## methylated amorphous SiO2 (a model of SiOCH), with 2.8 Si-CH3 and 1.4 OH per nm², bis(cyclopentadienyl)dihydridomolybdenum adsorbed, 1.45 nm² cell
r²SCAN+rVV10 results
remark: one patch of a glass that a learned potential made; the slab may have a lower form
adsorption-induced change in cell dipole moment, positive with the positive end outward: 0.34 e Å
vibrational zero-point term in the adsorption energy: 0.04 eV
entropy change on adsorption (harmonic approximation, 250 °C, 1 bar): -177 J/(mol K)

## aqueous reaction H2O2 + H14OSi9 (SMILES O[Si]12[SiH2][SiH]3[SiH2][SiH]([SiH2][SiH]1[SiH2]3)[SiH2]2) → H2O + H14O2Si9 (SMILES O[Si]12O[SiH2][SiH]3[SiH2][SiH]([SiH2][SiH]1[SiH2]3)[SiH2]2), undissociated molecules at 1 mol/L in pure water, no explicit solvent
LC-ωPBE-D3(BJ)/SMD//B3LYP-D4 results
remark: checked against only a few measurements
Gibbs free energy of reaction at 25 °C: -498.8 kJ/mol

## NH₂/H-terminated AlN(101̄0) (one NH₂ on each surface Al, one H on each surface N), band of the C-H stretch of CH2 bonded to C and N (the 2nd highest in wavenumber of 3 such; one mode per cell) at the reacting site after the step N-H* + Hf(NEtMe)4 → N-Hf(NEtMe)3* + HNEtMe, 0.9 nm² cell
PBEsol results
remark: not checked against measurements; the product may have lower forms; rough, from few k-points
IR intensity per cell summed over both in-plane directions: 3.8 km/mol

## cubic Nb (Im3̄m), suspended (110)-oriented film, 1.88 nm in thickness,, 8 atomic layers, 300 K, current along [1-1-1]
r2SCAN results
remark: not checked against measurements
ballistic-limit G/W (chemical potential shift Δμ = -0.2 eV): 35.8 G₀/nm
ballistic-limit G/W (chemical potential shift Δμ = -0.1 eV): 34.3 G₀/nm
ballistic-limit G/W (chemical potential shift Δμ = +0.1 eV): 32.8 G₀/nm
ballistic-limit G/W (chemical potential shift Δμ = +0.2 eV): 31.6 G₀/nm

## gas-phase ion-pair formation e⁻ + BMe3 → BMe2⁺ + CH3⁻ + e⁻
B2GP-PLYP-D3(BJ)//ωB97X-D3(BJ) results
remark: not checked against measurements
minimum energy thermochemically required for the reaction at 0 K: 10.36 eV

## Hf2In5 (P4/mbm), r2SCAN structure
r²SCAN + SOC + Boltzmann transport with a constant mean free path results
remark: the same calculation in r2SCAN missed its lab check; so anisotropic that a polycrystal's value can lie far from the mean
ordinary low-field Hall coefficient R_H for B ∥ a at 295 K (negative for electrons): 9.82 ×10⁻¹⁰ m³/C
ordinary weak-field Hall coefficient at 295 K with the field along the c axis (negative for electron-like carriers): 1.48 ×10⁻¹⁰ m³/C
ordinary Hall coefficient R_0 in the weak-field limit at 295 K, averaged over directions (negative for electron-like carriers): 7.04 ×10⁻¹⁰ m³/C

## CoCl₂ adsorbed on the Al/Co-terminated CoAl(110) surface
rev-vdW-DF2 results
minimum adsorbate–surface Co–Al distance: 2.31 Å
shortest Co-Co bond length at the adsorbate/surface interface: 2.58 Å
minimum adsorbate–surface Cl–Co distance: 2.30 Å
Co–Cl bond length in the adsorbate: 2.15 Å

## CH2C(CH2)OH adsorbed on Cu(111)
RPBE//rev-vdW-DF2 results
remark: the same calculation in rev-vdW-DF2 missed its lab check
formation energy w.r.t. CH₄(g) + H₂O(g) + H₂(g): 4.75 eV

## monoclinic HfO₂, P_Hf, net spin 0 μB at charge +1 and 1 μB at charge 0, in a metastable form at charge +1
r2SCAN results
remark: one charge is never the lowest (negative U); such values missed their lab check
structural relaxation energy of the q = +1 state from the atomic positions of the q = 0 state: 2.21 eV

## cubic Ru-Al compound RuAl (Pm3̄m), vacancy-assisted zinc migration, on Al's site, paired with a vacancy of Al
RPBE on r²SCAN geometries results
remark: not checked against measurements; a structure wasn't relaxed in its final electronic state; the vacancy wasn't relaxed in its final electronic state
E_b(solute–vacancy), with E_b > 0 for attraction: 0.23 eV

## single cadmium adatom on suspended monolayer PtSe₂ (1T polytype) without defects, at the transition state for passing through
r²SCAN+rVV10 results
perpendicular distance from the mid-plane of the sheet: 1.54 Å
net Bader charge of Cd: 0.68 e
site-projected moment of Cd (Hirshfeld scheme): 0.01 μ_B
M_tot: 2 μ_B
d_min(Cd–Se): 2.56 Å
d_min(Cd–Pt): 2.68 Å

## intergranular diffusion of Se along the Σ5 (210)[001] symmetrical tilt boundary in fcc Ag
r2SCAN results
remark: this method missed its lab check; may depend on the cell's width
E_m of the substitutional Se–Ag vacancy pair along [001]: 0.48 eV
E_m of the substitutional Se–Ag vacancy pair along [12̄0]: 0.64 eV
selenium interstitial or interstitialcy migration barrier in the [001] direction: 0.47 eV
selenium interstitial or interstitialcy migration barrier in the [12̄0] direction: 0.48 eV

## [MoO₂Cl(OH)₂]2− in water, trigonal bipyramidal, doublet
ωB97M-V/SMD//B3LYP-D4 with no outer waters results
molybdenum–chlorine Wiberg bond order (WBO): 0.36
min. WBI(Mo=O): 1.47
greatest Wiberg BO of any Mo–oxo bond: 1.48
Mo-OH bond order (Wiberg): 0.59

## H-terminated Si(100)-(2×1), one H per dimer atom, etch step (*Si)2(*SiH)SiF + HF(g) + HF(g) → (*Si)2SiF2 + *SiH2 + HF(g) (HF breaking the Si-Si dimer bond, with a second HF as the proton's relay), 1.18 nm² cell
r²SCAN+rVV10 results
remark: not checked against measurements; other bonds change too; the product probably lies well above its usual form
ΔE_rxn (separated reactants → separated products): 0.37 eV

## bare Mo(110) surface, reaction [C2H5O]* + Mo(CO)6 → [C2H5O]Mo(CO)5* + CO at a full inhibitor layer of ethanol (bound by EtOH → C2H5O* + ½ H2; 5.9 per nm²), 1.54 nm² cell, gas at 10 Pa
transition-state theory on optB88-vdW//r²SCAN+rVV10 results
remark: not checked against measurements; from a constrained structure, not a true saddle; the top may be a constrained point on the way into the layer; with estimated vibrations
Arrhenius E_a of the reaction from the adsorbed state at 250 °C: 2.03 eV
log10 of the surface reaction rate constant relative to the adsorbed state, k in s⁻¹, T = 250 °C: -10.2
lg(k_rev/s⁻¹), T = 250 °C: -6.7
log10 of the reaction probability per surface collision at 250 °C: -22.2

## amorphous In-Ga-Zn oxide (In:Ga:Zn = 3:1:2), In atom (bonded to 5 O; to 6 O without the defect; 3.42 Å from the defect) at interstitial H (charge +1; as a hydroxyl; nearest metals In at 2.6 Å, In at 2.6 Å, In at 2.7 Å, Ga at 2.8 Å and Ga at 2.9 Å)
HSE06 on r²SCAN geometries results
remark: such values missed their lab check, which had only other elements; a learned potential made the glass
¹¹⁵In C_Q: 232 MHz